WC run on rutile F2Mg, -4.5% uniaxial strain along [100] finished: lowest zone-center optical phonon frequency (negative if imaginary) = 73.46 cm^-1
MS2 run on TiSiO4 in I-4 (remark: doubtful: it includes the strain energy of another functional's geometry) finished: formation enthalpy = -2.8 eV per atom
PBE run on Hf2S3Se in P3m1, -1.5% biaxial strain in the (0001) plane finished: electron band mass = 0.48 m_0
PBE run on ordered Cs0.5K0.5F in R-3m, rhombohedral finished: computed direct gap Eg,dir = 5.663 eV
PET-OMat-S (machine-learned potential) run on Au4InY in F-43m, cubic finished: average volume per atom = 21 Å³ per atom
GW (G0W0@PBEsol) run on GaAlBN3 in P3m1 finished: computed energy band gap = 4.2 eV
HSE06@PBE run on BiAsO4 in I41/a finished: computed direct gap Eg,dir = 4.422 eV
RPBE run on C6NbTa5 in Pmmm, orthorhombic finished: DOS within ~0.4 eV of EF = 0.311 states/eV per atom